Computed values

formula & space group & case & theory & result & experiment \\
\hline
orthorhombic Ta3ZrSi2 & Pmc21, #26 & - & PBE & largest Zr–ligand distance in the first coordination shell 3.376 Å & - \\
CuPt-type GaInP2 & - & biaxial ε_∥ = +2%, (0001) plane & GW (G0W0 from PBEsol) & theoretical electronic band gap 0.87 eV & unstrained GaInP2 (CuPt-ordered, R3m): band gap = 1.8 eV (298 K, spontaneously ordered sample, approximate value) \\
rhombohedral Sn3ZrS7Te & R3m, #160 & - & PBE & E_form -0.56 eV per atom & - \\
monoclinic Pt4S5Se3 & Pm, #6 & - & PBE+D3(BJ) & a 6.323 Å; b-axis length 3.651 Å; c-axis lattice parameter 9.504 Å; crystallographic density D_x 8.911 g/cm³; mean nearest-neighbour (NN) spacing 2.424 Å; cell angle beta (conventional cell) 90.09 ° & - \\